1. ferroelectric t-BaTiO$_{3}$(001) (P4mm) between (001)-oriented platinum plates with no voltage across them, 9 cation planes thick, ending in TiO2, fcc Pt strained to fit the film, abrupt single-domain model: r²SCAN+rVV10 (remark: not checked against measurements) lower principal strain of the electrode to fit the film (positive if tensile) 0.8 %, higher principal strain of the electrode to fit the film (positive if tensile) 0.8 %
2. short-circuited Ru(0001)/wurtzite AlN(0001)/Ru(0001) capacitor, 10 cation planes thick, hcp Ru strained to fit the film, abrupt single-domain model: r²SCAN+rVV10 (remark: not checked against measurements) lower principal strain of the electrode to fit the film (positive if tensile) -0.5 %, higher principal strain of the electrode to fit the film (positive if tensile) -0.5 %
3. a shorted capacitor of wurtzite Al0.67Sc0.33N (0001) between B-ended ZrB2(0001) electrodes, 8 cation planes thick, ordered alloy with zigzag chains of the rarer cation, AlB2-type ZrB2 strained to fit the film, abrupt single-domain model: r²SCAN+rVV10 (remark: not checked against measurements) lower principal strain of the electrode to fit the film (positive if tensile) 2.8 %, higher principal strain of the electrode to fit the film (positive if tensile) 3.3 %
4. a shorted capacitor of polar (Pca21) Hf0.5Zr0.5O2 (001) between Si-ended CoSi2(001) electrodes, 12 cation planes thick, ordered alloy, fluorite-type CoSi2 strained to fit the film, abrupt single-domain model, polarization counted from cubic fluorite: r²SCAN+rVV10 (remark: not checked against measurements) lower principal strain of the electrode to fit the film (positive if tensile) -5.1 %, higher principal strain of the electrode to fit the film (positive if tensile) -1.2 %